Simulation summary

According to WC, Co2 Ge2 Sr1 [I4/mmm, #139] has an electronic density of states near the Fermi level (within about 0.2 eV) of 0.466 states/eV per atom.
According to PBEsol+SOC, Pb1 Si5 Sn2 [P-42m, #111] has an electronic density of states near the Fermi level (within about 0.2 eV) of 0.027 states/eV per atom.
According to SCAN, Cd1 Ir7 [Fm-3m, #225] (in the unit cell of Ir7In) (remark: doubtful) has an electronic density of states near the Fermi level (within about 0.2 eV) of 0.733 states/eV per atom.
According to HSE06, C2 Nb4 P1 Sn1 [P-6m2, #187] has an electronic density of states near the Fermi level (within about 0.2 eV) of 0.348 states/eV per atom.
At the LDA level, Au1 Bi1 Pb1 [F-43m, #216] (in the unit cell of AuSnBi) shows an electronic density of states near the Fermi level (within about 0.2 eV) of 0.384 states/eV per atom and an average Fermi velocity of 8.490 10⁵ m/s.
According to LDA, C5 Mo1 Si3 W1 [R3m, #160] has an electronic density of states near the Fermi level (within about 0.2 eV) of 0.323 states/eV per atom.
At the HISS level, C3 Ge2 Si5 [I-4m2, #119] ((001)-plane biaxial strain: -1.6%) shows an electronic density of states near the Fermi level (within about 0.2 eV) of 0.114 states/eV per atom and an average in-plane stress (σxx + σyy)/2 (tensile > 0) of -4.250 GPa.
According to PBEsol, C5 Hf1 Nb2 Si2 [R3m, #160] has an electronic density of states near the Fermi level (within about 0.2 eV) of 0.369 states/eV per atom, a Hill shear modulus of 36.70 GPa, an E_VRH of 103.5 GPa, a stiffness matrix element C11 of 328.1 GPa, a stiffness matrix element C12 of 116.4 GPa and a stiffness matrix element C13 of 121.7 GPa.
According to r²SCAN, Ti3RuPd4 [P4/mmm] has an electronic density of states near the Fermi level (within about 0.2 eV) of 0.490 states/eV per atom.
According to HSE06, Cu1 Mg1 Zn2 [Cmmm, #65] (in the unit cell of MgAgZn2) has an electronic density of states near the Fermi level (within about 0.2 eV) of 0.266 states/eV per atom and an average Fermi velocity of 11.36 10⁵ m/s.
According to LDA (VWN), Fe1 Ta3 [P4/mmm, #123] has an electronic density of states near the Fermi level (within about 0.2 eV) of 0.694 states/eV per atom, an average Fermi velocity of 4.588 10⁵ m/s, a spin polarization around the Fermi energy of 14.92 % and a maximum local spin moment of 0.697 μB.
According to rev-vdW-DF2, Hf1 N4 Y3 [Cmmm, #65] has an electronic density of states near the Fermi level (within about 0.2 eV) of 0.141 states/eV per atom.